{"formula": "Ge2 Sb1 Th2", "sg": "I4/mmm", "xc": "r²SCAN+rVV10", "magnetization M [Bohr magnetons per atom]": 0.00}
{"formula": "(101̄1) Ni3 S2 surface", "sg": "R32", "case": "no spin", "xc": "GGA-PBE", "surface energy [J m-2]": 0.67}
{"formula": "H1 Pd1 Sr1", "sg": "Cmcm", "xc": "r²SCAN", "E_f [eV/atom]": -0.54}
{"formula": "Al₃GaP₄/GaP heterostructure with an anion-first interface and +1.9% strain in GaP", "xc": "GGA-PBEsol", "absolute value of the barrier strain [%]": 1.45}
{"formula": "H6 Na2 Pd1", "sg": "Fm3̄m", "xc": "r²SCAN+rVV10", "ρ [g/cm3]": 2.80, "energy relative to competing phases [meV atom⁻¹]": -7, "atomisation energy per atom [eV/atom]": 2.55}
{"formula": "Pr2 Pt2 Y1", "sg": "R3̄", "xc": "r²SCAN", "remark": "4f moments left out", "magnetization M [Bohr magnetons per atom]": 0.00}
{"formula": "Be1 Cu1 Se2 Tl1", "sg": "Cmme", "xc": "r²SCAN+rVV10", "calculated band gap Eg [eV]": 1.02}
{"formula": "Br1 O1 Tl3", "sg": "P6₃/mmc", "xc": "HSE", "calculated direct gap Eg^dir [eV]": 1.85}